Calculated properties

| crystal | space group | system | method | remark | CBM effective mass [m_0] | experimental value |
|---|---|---|---|---|---|---|
| spinel Rh$_{2}$ZnO$_{4}$ | - | - | DFT-r2SCAN | - | 0.54 | - |
| zinc-blende GaN | F-43m, #216 | +1% (110) biaxial strain | rev-vdW-DF2 | - | 0.12 | unstrained GaN (zincblende, F-43m): electron mass 0.15 m_e |
| PbTiN2 | P4/nmm | - | vdW-DF | doubtful: the gap is so narrow that the bands may be inverted | 0.33 | - |
| Al$_{2}$LuLaO$_{6}$ | R3, #146 | +1% biaxial strain parallel to (0001), zero out-of-plane strain | DFT-PBE | doubtful | 7.62 | - |